Calculated properties

Q: What does MACE-MPA-0 (machine-learned potential) give for Ta6TiV3Ag2 in I4mm, no. 107 (remark: doubtful: it relaxed to a cell whose proportions differ from the given one's by over 8%)?
A: The heat of formation is 0.17 eV atom⁻¹.

Task: estimate the r²SCAN result for TiSnPt10P2 in I4/mmm, no. 139.
Answer: heat of formation -0.55 eV atom⁻¹

Task: estimate the MACE-MPA-0+D3(BJ) (machine-learned potential) result for Na3VTe4 in R3m.
Answer: heat of formation -0.54 eV atom⁻¹

Q: What does GGA-PBEsol give for FeCo2Cd in P4/mmm, no. 123?
A: The heat of formation is 0.31 eV atom⁻¹.